Relaxed structures from a DFT study of interstitial H at the perfect screw dislocation in GaAs (F-43m)

They can include metastable forms and reference structures, such as a clean host or a free molecule. Learned potentials proposed many of the starting structures, and made any amorphous part.

The defect in the dipole's cell (As288Ga288H, charge +1), relaxed in r2SCAN:
577
Lattice="21.2493 -19.6576 2.0034 20.655 19.6576 -2.0062 0 0 16.0337" pbc="T T T"
Ga 30.113 10.231 -0.985
As 27.784 9.455 -0.768
Ga 13.84 6.886 -0.676
As 13.846 9.34 -0.741
As 25.465 6.194 -0.586
Ga 16.157 10.176 -0.589
Ga 23.123 10.263 -0.575
Ga 25.432 13.557 -0.597
As 18.509 6.125 -0.508
Ga 20.817 6.969 -0.499
As 20.81 9.423 -0.531
As 16.158 12.632 -0.544
As 23.116 12.718 -0.505
Ga 18.465 13.477 -0.462
Ga 18.534 3.674 -0.37
As 18.443 15.931 -0.306
Ga 20.743 16.786 -0.284
Ga 40.725 0.403 0.032
As 20.659 19.235 -0.022
Ga 33.953 0.377 0.068
Ga 5.79 0.48 0.115
As 25.708 -3.646 0.381
Ga 14.122 -2.956 0.378
As 5.69 2.919 0.387
Ga 36.021 3.639 0.432
Ga 28.032 -2.834 0.458
As 33.703 2.789 0.586
Ga 8.005 3.69 0.622
As 11.854 -3.885 0.691
As 8.011 6.156 0.736
Ga 11.815 -6.299 0.768
As 30.419 -6.956 0.851
Ga 31.308 6.939 0.875
As 10.341 9.39 0.991
As 31.296 9.397 0.966
As 9.463 -6.973 1.114
Ga 10.332 6.929 1.067
Ga 32.748 -6.225 1.246
Ga 28.914 3.743 1.193
As 28.97 6.185 1.165
Ga 12.678 10.138 1.234
As 12.725 2.781 1.329
Ga 26.616 10.279 1.274
As 32.739 -3.766 1.359
H 31.377 -0.837 1.425
As 15.017 6.088 1.375
Ga 24.294 7.003 1.429
As 17.325 9.377 1.431
As 24.296 9.456 1.411
As 26.618 12.738 1.357
Ga 7.041 -2.771 1.528
As 26.63 2.933 1.535
Ga 15.028 3.631 1.516
As 21.986 6.161 1.512
Ga 17.33 6.922 1.474
Ga 19.636 10.219 1.476
As 19.627 12.673 1.536
Ga 14.997 13.431 1.459
Ga 21.935 13.516 1.525
As 4.74 -3.642 1.587
Ga 35.051 -2.951 1.639
Ga 22.002 3.708 1.642
As 10.71 -0.571 1.659
As 19.704 2.852 1.669
As 21.901 15.968 1.691
Ga 26.668 0.505 1.843
Ga 12.944 0.366 1.914
As 17.497 -0.454 2.016
As 24.403 -0.393 1.957
Ga 2.284 0.438 2.008
Ga 19.786 0.406 1.956
As 35.005 -0.498 2.055
As 6.957 -0.336 2.098
Ga 37.299 0.374 2.075
As 20.011 -16.804 2.295
Ga 22.316 -15.953 2.309
As 22.208 -3.684 2.285
Ga 17.569 -2.904 2.27
Ga 24.513 -2.838 2.324
As 22.29 -13.499 2.444
As 19.932 -6.982 2.44
Ga 22.243 -6.141 2.445
As 15.269 -3.754 2.4
As 37.189 2.82 2.392
Ga 4.538 3.728 2.409
Ga 17.645 -12.731 2.49
Ga 24.602 -12.664 2.518
As 17.631 -10.276 2.539
As 24.598 -10.204 2.548
Ga 19.945 -9.438 2.491
Ga 15.282 -6.208 2.535
As 15.328 -13.564 2.585
As 26.917 -6.906 2.611
As 29.264 -3.631 2.63
Ga 10.612 -2.917 2.61
Ga 26.912 -9.366 2.683
As 9.176 3.008 2.724
Ga 32.543 3.633 2.717
Ga 12.971 -9.482 2.75
As 12.971 -7.033 2.768
Ga 29.253 -6.116 2.796
As 32.484 6.094 2.819
Ga 30.117 10.239 3.022
Ga 9.075 0.603 3.07
As 11.525 6.101 3.14
As 33.943 -7.076 3.244
Ga 8.291 -6.103 3.182
As 30.159 2.984 3.159
Ga 11.524 3.634 3.231
Ga 27.785 6.988 3.219
As 27.79 9.446 3.237
Ga 13.845 6.902 3.345
As 13.841 9.359 3.288
As 8.316 -3.633 3.361
Ga 31.569 -3.002 3.393
As 25.466 6.191 3.424
Ga 16.157 10.18 3.424
Ga 23.118 10.256 3.433
Ga 25.427 13.548 3.402
As 18.5 6.114 3.501
Ga 20.81 6.961 3.51
As 20.806 9.415 3.477
As 16.154 12.635 3.475
As 23.113 12.71 3.501
As 36.24 -3.771 3.616
As 16.214 2.81 3.58
Ga 18.522 3.659 3.639
Ga 25.461 3.745 3.556
Ga 18.462 13.479 3.554
Ga 38.538 -2.911 3.726
Ga 3.546 -2.834 3.652
As 23.169 2.889 3.663
As 18.434 15.933 3.715
Ga 20.733 16.79 3.733
Ga 29.876 0.719 3.844
As 27.777 -0.4 3.94
Ga 23.235 0.442 3.927
As 38.502 -0.46 4.009
As 3.385 -0.395 3.997
As 20.96 -0.425 3.973
Ga 16.259 0.371 3.96
Ga 40.782 0.404 4.031
As 20.652 19.238 4.023
As 13.933 -0.485 4.064
Ga 5.653 0.437 4.079
Ga 33.947 0.399 4.137
As 23.484 -16.772 4.29
Ga 18.844 -15.991 4.334
As 18.736 -3.728 4.287
Ga 21.034 -2.873 4.256
Ga 18.764 -6.181 4.437
As 25.687 -3.651 4.401
Ga 14.077 -2.929 4.385
As 5.711 2.905 4.397
As 18.812 -13.537 4.474
As 25.765 -13.476 4.53
Ga 21.125 -12.696 4.458
As 21.111 -10.239 4.498
Ga 23.425 -9.404 4.536
As 16.455 -7.022 4.525
As 23.412 -6.945 4.477
Ga 28.01 -2.859 4.519
As 31.743 -0.641 4.487
Ga 36.019 3.643 4.458
Ga 14.16 -12.762 4.636
Ga 16.464 -9.476 4.56
Ga 25.727 -6.115 4.572
As 33.703 2.804 4.647
Ga 28.079 -12.66 4.702
As 14.149 -10.312 4.706
As 28.08 -10.207 4.71
As 11.745 -3.667 4.675
Ga 7.999 3.829 4.682
Ga 11.761 -6.151 4.767
As 7.99 6.251 4.76
Ga 30.408 -9.438 4.943
As 30.418 -6.98 4.866
Ga 31.297 6.936 4.89
As 10.342 9.405 5.003
As 31.292 9.395 4.971
As 9.454 -6.955 5.127
Ga 10.337 6.947 5.074
Ga 32.772 -6.326 5.226
As 28.964 6.173 5.192
As 32.819 -3.905 5.328
Ga 28.922 3.727 5.3
Ga 12.67 10.17 5.267
Ga 26.606 10.28 5.272
As 12.719 2.731 5.368
As 15.013 6.068 5.387
Ga 24.29 6.998 5.441
As 17.325 9.373 5.441
As 24.292 9.451 5.417
As 26.604 12.732 5.362
Ga 7.06 -2.812 5.503
Ga 15.026 3.605 5.536
As 21.983 6.157 5.519
Ga 17.326 6.914 5.485
Ga 19.637 10.217 5.485
As 19.632 12.673 5.545
Ga 14.985 13.439 5.476
Ga 21.942 13.52 5.532
As 4.746 -3.657 5.588
Ga 35.091 -2.964 5.632
As 26.619 2.914 5.56
Ga 9.038 0.552 5.676
As 19.702 2.85 5.673
Ga 21.999 3.705 5.652
As 21.912 15.974 5.696
Ga 19.777 0.401 5.927
Ga 26.613 0.476 5.911
As 17.497 -0.463 5.959
As 35.152 -0.513 6.007
As 6.83 -0.392 6.03
As 24.351 -0.398 5.979
Ga 12.848 0.326 6.129
Ga 2.288 0.438 6.064
Ga 37.396 0.377 6.059
As 20.018 -16.806 6.303
Ga 22.319 -15.959 6.315
As 22.193 -3.691 6.299
Ga 17.559 -2.91 6.263
Ga 24.491 -2.84 6.345
As 15.262 -3.763 6.379
As 37.206 2.813 6.399
Ga 4.536 3.727 6.393
As 22.293 -13.504 6.452
Ga 17.643 -12.729 6.502
Ga 24.604 -12.667 6.529
Ga 19.942 -9.44 6.503
As 19.926 -6.985 6.454
Ga 15.279 -6.216 6.53
Ga 22.235 -6.146 6.458
As 15.327 -13.562 6.609
As 17.628 -10.275 6.554
As 24.592 -10.213 6.557
As 26.899 -6.94 6.616
As 29.234 -3.685 6.631
Ga 12.966 -9.482 6.726
Ga 26.91 -9.398 6.687
As 12.961 -7.029 6.715
As 9.171 2.866 6.657
Ga 29.223 -6.146 6.801
Ga 10.61 -3.019 6.822
Ga 32.438 3.642 6.77
As 32.466 6.104 6.837
As 31.678 -0.644 7.012
Ga 30.109 10.234 7.03
As 10.695 -0.594 7.081
As 11.51 6.099 7.144
Ga 8.27 -6.112 7.2
Ga 31.577 -3.073 7.226
As 30.115 2.861 7.236
Ga 11.48 3.636 7.206
Ga 27.764 7.023 7.217
As 27.778 9.466 7.236
As 33.919 -7.036 7.298
Ga 13.839 6.889 7.349
As 13.843 9.346 7.291
As 8.273 -3.656 7.4
As 25.459 6.187 7.431
Ga 16.156 10.179 7.433
Ga 23.124 10.264 7.44
Ga 25.432 13.557 7.414
As 18.51 6.122 7.51
Ga 20.818 6.967 7.519
As 20.812 9.421 7.487
As 16.153 12.636 7.483
As 23.117 12.718 7.511
As 36.219 -3.767 7.647
As 16.239 2.812 7.597
Ga 18.534 3.671 7.648
Ga 25.461 3.737 7.579
Ga 18.462 13.477 7.56
Ga 38.516 -2.909 7.746
Ga 3.561 -2.825 7.655
As 23.161 2.889 7.675
As 18.434 15.931 7.72
Ga 20.735 16.785 7.738
As 27.746 -0.41 7.924
Ga 33.83 0.314 7.94
Ga 23.18 0.441 7.941
As 3.488 -0.383 8.019
As 20.901 -0.424 7.985
Ga 16.426 0.377 7.962
As 20.651 19.233 8.014
As 14.186 -0.507 8.05
As 38.45 -0.463 8.061
Ga 40.732 0.4 8.064
Ga 5.791 0.481 8.136
As 23.48 -16.769 8.305
Ga 18.851 -15.988 8.344
As 18.715 -3.724 8.295
Ga 21.013 -2.872 8.264
Ga 29.941 0.567 8.254
Ga 18.751 -6.179 8.447
As 25.677 -3.668 8.402
Ga 14.123 -2.956 8.394
As 5.691 2.921 8.406
Ga 35.982 3.612 8.449
As 18.816 -13.537 8.481
As 25.768 -13.475 8.543
Ga 21.126 -12.698 8.465
As 21.11 -10.244 8.506
Ga 23.423 -9.409 8.546
As 16.44 -7.016 8.535
As 23.407 -6.954 8.486
Ga 27.982 -2.828 8.499
Ga 14.14 -12.744 8.649
Ga 16.451 -9.472 8.571
Ga 25.719 -6.123 8.578
As 33.67 2.737 8.614
Ga 8.007 3.694 8.64
Ga 28.075 -12.638 8.747
As 14.129 -10.284 8.715
As 28.079 -10.189 8.737
As 11.855 -3.884 8.706
Ga 11.814 -6.298 8.784
As 8.013 6.16 8.755
As 30.406 -6.962 8.874
Ga 31.288 6.964 8.9
Ga 30.412 -9.424 8.959
As 10.34 9.399 9.011
As 31.295 9.417 8.984
As 9.463 -6.971 9.127
Ga 10.333 6.937 9.086
Ga 32.715 -6.169 9.248
Ga 28.941 3.831 9.227
As 28.942 6.253 9.185
Ga 12.666 10.182 9.25
As 12.727 2.782 9.347
Ga 26.613 10.29 9.284
As 32.696 -3.696 9.357
As 15.02 6.088 9.393
Ga 24.294 7.007 9.445
As 24.297 9.46 9.426
As 26.619 12.746 9.369
Ga 7.043 -2.77 9.544
Ga 15.03 3.63 9.535
As 21.986 6.16 9.53
Ga 17.332 6.923 9.492
As 17.327 9.378 9.45
Ga 19.638 10.219 9.494
Ga 14.978 13.46 9.474
Ga 21.936 13.515 9.542
As 4.742 -3.642 9.602
Ga 35.023 -2.929 9.635
As 26.655 2.906 9.552
As 19.627 12.673 9.554
As 10.713 -0.57 9.674
As 19.702 2.851 9.688
Ga 21.999 3.707 9.664
As 21.9 15.967 9.708
Ga 12.947 0.367 9.931
Ga 26.586 0.438 9.88
As 17.49 -0.456 10.037
As 34.873 -0.495 10.006
As 24.321 -0.397 9.975
Ga 2.277 0.437 10.035
Ga 19.774 0.405 9.981
As 6.96 -0.336 10.117
Ga 37.198 0.364 10.063
As 20.013 -16.807 10.316
Ga 22.317 -15.954 10.329
As 22.187 -3.695 10.301
Ga 17.567 -2.906 10.289
Ga 24.481 -2.836 10.338
As 15.268 -3.753 10.417
As 37.17 2.81 10.402
Ga 4.538 3.73 10.428
As 22.289 -13.501 10.463
Ga 17.633 -12.743 10.506
Ga 24.6 -12.665 10.537
Ga 19.937 -9.446 10.508
As 19.922 -6.99 10.458
Ga 22.231 -6.148 10.463
As 15.315 -13.582 10.602
As 17.623 -10.286 10.557
As 24.595 -10.207 10.566
As 26.909 -6.911 10.626
Ga 15.282 -6.206 10.553
As 29.256 -3.629 10.608
Ga 10.614 -2.915 10.626
Ga 26.908 -9.366 10.701
As 9.178 3.009 10.741
Ga 32.471 3.658 10.732
Ga 12.971 -9.474 10.769
As 12.972 -7.026 10.785
Ga 29.233 -6.094 10.806
Ga 30.094 0.585 10.77
As 32.485 6.116 10.828
Ga 30.117 10.254 11.041
Ga 9.078 0.604 11.086
Ga 8.293 -6.099 11.198
As 30.126 3 11.159
Ga 11.525 3.637 11.248
As 11.526 6.105 11.156
Ga 27.77 7.04 11.231
As 33.915 -7.019 11.259
Ga 31.527 -2.786 11.34
As 13.838 9.373 11.292
As 27.783 9.484 11.257
As 8.318 -3.631 11.377
As 25.465 6.198 11.436
Ga 13.844 6.912 11.355
Ga 16.155 10.192 11.437
Ga 23.121 10.257 11.45
Ga 25.43 13.546 11.421
Ga 25.472 3.746 11.532
As 18.503 6.114 11.518
Ga 20.812 6.961 11.527
As 20.809 9.415 11.494
As 16.147 12.648 11.484
As 23.115 12.71 11.517
As 36.203 -3.741 11.634
As 16.216 2.809 11.598
Ga 18.457 13.486 11.566
Ga 38.507 -2.903 11.741
Ga 3.546 -2.837 11.669
As 23.175 2.894 11.68
Ga 18.523 3.659 11.658
As 18.424 15.941 11.723
Ga 20.726 16.791 11.746
As 27.918 -0.303 11.834
As 38.422 -0.453 12.015
As 3.388 -0.398 12.016
As 20.946 -0.424 12.003
Ga 16.26 0.371 11.983
Ga 23.214 0.446 11.953
Ga 40.725 0.401 12.046
As 20.635 19.239 12.025
As 13.935 -0.484 12.084
Ga 33.696 0.294 12.118
Ga 5.655 0.437 12.096
As 23.484 -16.772 12.31
Ga 18.828 -16 12.347
As 18.736 -3.727 12.308
Ga 21.032 -2.872 12.276
As 25.69 -3.638 12.4
Ga 14.08 -2.927 12.404
Ga 27.978 -2.734 12.419
As 31.451 -0.565 12.371
As 5.713 2.905 12.414
As 18.805 -13.543 12.489
As 25.767 -13.473 12.548
Ga 21.119 -12.698 12.475
As 21.109 -10.241 12.515
As 16.457 -7.02 12.542
As 23.414 -6.942 12.493
Ga 18.765 -6.18 12.456
Ga 35.988 3.626 12.462
Ga 14.156 -12.753 12.649
Ga 16.465 -9.473 12.578
Ga 23.424 -9.401 12.553
Ga 25.73 -6.099 12.583
As 33.684 2.76 12.607
Ga 28.081 -12.653 12.72
As 14.153 -10.305 12.722
As 28.084 -10.198 12.727
As 11.747 -3.662 12.693
Ga 8 3.831 12.699
Ga 11.763 -6.144 12.785
As 7.992 6.253 12.776
As 30.421 -6.954 12.873
Ga 31.302 6.953 12.893
Ga 30.41 -9.414 12.959
As 10.343 9.414 13.015
As 31.297 9.409 12.987
As 9.456 -6.943 13.146
Ga 10.337 6.954 13.089
Ga 32.757 -6.225 13.247
Ga 28.921 3.785 13.181
As 28.959 6.221 13.188
As 32.773 -3.788 13.306
Ga 12.67 10.183 13.271
Ga 26.608 10.283 13.302
As 12.72 2.732 13.384
As 15.014 6.07 13.397
As 24.293 9.453 13.437
As 26.604 12.735 13.388
Ga 7.063 -2.812 13.519
As 26.639 2.943 13.549
As 21.986 6.16 13.538
Ga 17.326 6.917 13.498
Ga 24.293 7.001 13.451
As 17.325 9.375 13.452
Ga 19.638 10.219 13.499
Ga 14.984 13.45 13.489
Ga 21.943 13.52 13.547
As 4.749 -3.659 13.604
Ga 15.026 3.606 13.55
As 19.632 12.675 13.555
Ga 35.051 -2.93 13.665
Ga 9.041 0.553 13.691
As 19.705 2.852 13.693
Ga 22.003 3.709 13.662
As 21.913 15.975 13.707
Ga 26.686 0.497 13.778
As 17.501 -0.46 13.986
As 35.021 -0.474 14.019
As 6.833 -0.393 14.045
As 24.41 -0.38 13.972
Ga 19.781 0.404 13.958
Ga 12.848 0.326 14.147
Ga 2.277 0.437 14.073
Ga 37.3 0.373 14.074
As 20.006 -16.808 14.317
Ga 22.312 -15.961 14.331
As 22.21 -3.681 14.317
Ga 17.563 -2.907 14.284
Ga 24.51 -2.822 14.344
As 15.265 -3.759 14.399
As 37.193 2.817 14.405
Ga 4.534 3.727 14.408
As 22.292 -13.505 14.468
Ga 17.636 -12.734 14.517
Ga 24.603 -12.663 14.545
Ga 19.943 -9.438 14.52
As 19.932 -6.981 14.471
Ga 15.283 -6.211 14.547
Ga 22.244 -6.138 14.474
As 15.321 -13.572 14.617
As 17.629 -10.277 14.57
As 24.596 -10.207 14.572
As 26.912 -6.924 14.627
As 29.239 -3.645 14.594
Ga 12.97 -9.474 14.74
Ga 26.915 -9.385 14.701
As 12.965 -7.023 14.732
As 9.171 2.866 14.672
Ga 32.539 3.648 14.693
Ga 29.236 -6.11 14.806
Ga 10.611 -3.018 14.841
As 32.481 6.108 14.837
As 10.695 -0.593 15.1
As 30.154 3.001 15.13
Ga 8.271 -6.11 15.221
Ga 11.48 3.637 15.221
As 11.51 6.099 15.157
Ga 27.779 7.008 15.236
As 33.92 -7.021 15.292
Ga 31.561 -3.067 15.271
Ga 29.897 0.643 15.345
As 8.274 -3.654 15.419
As 16.239 2.815 15.613
Ga 25.46 3.746 15.551
As 36.218 -3.752 15.656
Ga 3.562 -2.827 15.669
As 23.169 2.892 15.687
Ga 38.517 -2.903 15.76
As 27.802 -0.393 15.894
Ga 23.238 0.444 15.945
As 31.747 -0.705 15.982
As 3.486 -0.384 16.026
As 20.943 -0.415 16.004
Ga 16.423 0.38 15.981
As 14.185 -0.507 16.069
As 38.437 -0.455 16.053
As 23.476 -16.769 16.319
As 18.728 -3.717 16.313
Ga 21.029 -2.864 16.281
Ga 18.842 -15.988 16.356
As 18.815 -13.535 16.496
Ga 21.126 -12.695 16.48
As 21.116 -10.239 16.522
As 23.422 -6.942 16.501
Ga 18.759 -6.173 16.463
As 25.768 -13.475 16.558
Ga 16.458 -9.466 16.586
Ga 23.43 -9.4 16.561
As 16.447 -7.011 16.552
Ga 25.739 -6.11 16.59
Ga 14.152 -12.736 16.656
As 14.135 -10.277 16.729
Ga 28.075 -12.637 16.763
As 28.08 -10.187 16.752
Ga 30.413 -9.422 16.973
